Computed values

Formula	Symmetry	Functional	Computed E_gap [eV]
ordered Hg₀.₅Zn₀.₅S₀.₅Se₀.₅	P6₃mc	N12-SX	1.25